Ti3GaN in Cmcm, (011) surface by DFT (r2SCAN) => specific surface energy 2.2 J/m2
hexagonal CaTe(10-10) in No. 194 by r2SCAN+rVV10 => specific surface energy 0.6 J/m2
orthorhombic Hf3Ni2Si3(130) in No. 63, spin polarization neglected by DFT (r2SCAN) => specific surface energy 2.1 J/m2
orthorhombic YPtGe(101) in No. 62 by DFT (r2SCAN) => specific surface energy 1.2 J/m2